First-principles data

Formula; System; Functional; Remark; Result
non-crystalline SiO2 with 4.1 surface OH groups per square nanometer; "reaction O-[C6H15Si]* + HfCp(NMe2)3 → O-Hf(C5H5)(NMe2)2* + [C6H15Si]NMe2 (HfCp(NMe2)3 = (cyclopentadienyl)tris(dimethylamido)hafnium) at a full inhibitor layer of butyl(dimethylamino)dimethylsilane (bound by SiMe2(nBu)(NMe2) + H* → SiC6H15* + C2H7N; 2.1 per nm²), less one molecule per cell,, slab cell with a surface area of 1.45 nm²"; HSE06-D3(BJ)//r2SCAN+rVV10; "not checked against measurements; from a constrained structure, not a true saddle; one patch of a glass that a learned potential made; the slab has a lower form"; "transition-state level, with the zero of energy at the separated reactants 0.91 eV; activation barrier relative to the adsorbed state 2.01 eV"
bare Ru(0001); "reaction Hf(NMe2)4 → C8H23HfN4* + H* (by C-H scission; Hf(NMe2)4 = tetrakis(dimethylamido)hafnium) at a full inhibitor layer of isopropanol (bound by iPrOH → C3H7O* + ½ H2; 3.8 per nm²), less one molecule per cell,, 1.57 nm² cell"; r2SCAN+rVV10; "not checked against measurements; the inhibitors move aside, over an unknown barrier"; "transition-state level, with the zero of energy at the separated reactants -0.47 eV; activation barrier relative to the adsorbed state 0.71 eV; E_TS(inhibited) − E_TS(uninhibited), each at its best site 3.11 eV"
clean TiN (100) facet; "reaction TiCl4 → TiCl3* + Cl* at a full inhibitor layer of acetic acid (bound by AcOH → C2H3O2* + ½ H2; 5.6 per nm²), less one molecule per cell,, slab cell with a surface area of 1.78 nm²"; optB88-vdW//r2SCAN+rVV10; "not checked against measurements; from a constrained structure, not a true saddle"; "transition-state level, with the zero of energy at the separated reactants -1.19 eV; activation barrier relative to the adsorbed state 0.51 eV; E_TS(inhibited) − E_TS(uninhibited), each at its best site 1.61 eV"
clean (110) facet of W; "reaction MoCl5 → MoCl4* + Cl* at a full inhibitor layer of 1-hexyne (bound by BuCCH → C6H9* + ½ H2; 5.4 per nm²), less one molecule per cell,, slab cell with a surface area of 1.48 nm²"; rev-vdW-DF2//r2SCAN+rVV10; "not checked against measurements; an unconfirmed saddle; other bonds change too; the inhibitors move aside, over an unknown barrier; the top may be a constrained point on the way into the layer"; "transition-state level, with the zero of energy at the separated reactants -0.81 eV; E_TS(inhibited) − E_TS(uninhibited), each at its best site 5.32 eV"
amorphous Si3N4 with 4.3 NH2 and 4.3 NH per nm²; "reaction N-H* + HfCl4 → N-HfCl3* + HCl at a full inhibitor layer of butanal (bound by butanal → C4H8O*; 0.9 per nm²), 1.16 nm² cell"; HSE06-D3(BJ)//r2SCAN+rVV10; "not checked against measurements; from a constrained structure, not a true saddle; its edge-sharing tetrahedra may be unusually reactive; one patch of a glass that a learned potential made; the slab has a lower form"; "transition-state level, with the zero of energy at the separated reactants -1.44 eV; activation barrier relative to the adsorbed state 0.72 eV; E_TS(inhibited) − E_TS(uninhibited), each at its best site 0.06 eV"
non-crystalline Al2O3 with 7.2 surface OH groups per square nanometer; "reaction O-[C3H9Si]* + MoO2Cl2 → O-MoOCl2(O[C3H9Si])* at a full inhibitor layer of hexamethyldisilazane (bound by SiMe3(NHSiMe3) + H* → SiC3H9* + SiC3H11N; 2.7 per nm²), slab cell with a surface area of 1.11 nm²"; rev-vdW-DF2//r2SCAN+rVV10; "not checked against measurements; one patch of a glass that a learned potential made; the slab has a lower form"; "transition-state level, with the zero of energy at the separated reactants 0.93 eV; activation barrier relative to the adsorbed state 1.31 eV; reaction energy with the products still adsorbed, referenced to the separated reactants -0.34 eV"
clean (110) facet of Mo; "reaction [CH3S]* + Mo(CO)6 → [CH3S]Mo(CO)5* + CO at a full inhibitor layer of methanethiol (bound by MeSH → CH3S* + ½ H2; 7.8 per nm²), slab cell with a surface area of 1.54 nm²"; rev-vdW-DF2//r2SCAN+rVV10; "not checked against measurements; from a constrained structure, not a true saddle"; "transition-state level, with the zero of energy at the separated reactants 1.83 eV; activation barrier relative to the adsorbed state 2.20 eV"
hydroxylated m-HfO2(-111), OH_t = 2.3 nm⁻² and OH_br = 2.3 nm⁻² (t = terminal, br = bridging); "reaction O-Hf(C5H5)(NMe2)2* + O3 → O-Hf(C5H5)(NMe2)(NMeCH2-OOOH)* (oxidant's insertion; following O-H* + HfCp(NMe2)3 → O-Hf(C5H5)(NMe2)2* + HNMe2; the grafted Hf is bonded to two O of the surface), lateral cell area of 1.31 nm²"; HSE06-D3(BJ)//r2SCAN+rVV10; "not checked against measurements; a barrierless path may exist; a higher saddle may lie on the way; one determinant describes ozone poorly"; "ΔE‡ measured from the infinitely separated reactants 0.15 eV; reverse activation energy 2.34 eV"
bare Cu(111); "reaction RuO4 → RuO3* + O* at a full inhibitor layer of trichloro(propyl)silane (bound by Si(nPr)Cl3 → SiC3H7Cl2* + Cl*; 2.0 per nm²), 1.48 nm² cell"; rev-vdW-DF2//r2SCAN+rVV10; "not checked against measurements; from a constrained structure, not a true saddle; the inhibitors move aside, over an unknown barrier; the top may be a constrained point on the way into the layer"; "transition-state level, with the zero of energy at the separated reactants -0.22 eV; E_TS(inhibited) − E_TS(uninhibited), each at its best site 1.57 eV"